First-principles data

According to EAM (force field), Cu5Co3 [P-6m2] has a G_VRH of 18.03 GPa, a VRH-averaged elastic modulus E of 51.73 GPa, an elastic tensor component C11 of 159.1 GPa, an elastic tensor component C12 of 150.3 GPa, an elastic tensor component C13 of 72.46 GPa and an elastic tensor component C33 of 282.1 GPa.